Computed values

## ZB gallium monoarsenide, B substitutional on As (B(As)), charge state -2, free-carrier scattering neglected, defect concentration 1 × 10²⁰ cm⁻³
r²SCAN + T-matrix and Boltzmann transport results
remark: this method missed its lab check on dopants that give free carriers; the defect's scattering is probably a little low
lattice thermal conductivity reduction at 300 K: 26 %
increase in thermal resistivity at 300 K: 8.2 m K/kW

## 2H-aluminium nitride, Au substitutional on Al (Au(Al)), orientation-averaged, defect charge +1, spin moment 3 μB, concentration 1·10²⁰ cm⁻³, neglecting scattering by free electrons and holes
HSE06 (partly with r²SCAN force constants) + T-matrix and Boltzmann transport results
remark: the same calculation in r2SCAN missed its lab check on dopants that give free carriers; the defect's scattering is probably a little low; leaves out scattering by the defect's spin or reorientation; from a small supercell, whose images affect the defect strongly
lattice thermal conductivity reduction at 300 K: 67 %
increase in thermal resistivity at 300 K: 5.9 m K/kW